Ge(111), with one H on each top Ge atom, etch step (*Ge)GeH2Cl → *GeH + GeHCl(g) (GeHCl leaving), 1.25 nm² cell by r2SCAN+rVV10 (remark: the saddle covers only part of the step) -> Ge-H distance at the transition state (a bond that the reaction forms) 1.98 Å, Ge-H distance at the transition state (a bond that the reaction breaks) 1.71 Å, Ge-Ge distance at the transition state (a bond that the reaction breaks) 2.51 Å, lower bound on the transition state's imaginary frequency 393 cm-1